Simulation summary

We ran DD-PBE0 on HSE06 geometries on substitutional Au adjacent to substitutional Al in Si-I (charge +1, spin 1/2, about Cs symmetry, nucleus: Si with 4 Si at 2.35 to 2.36 Å, 3.77 Å from the atom with the most spin) and found that its Voronoi spin population of the atom is 0.020 electrons.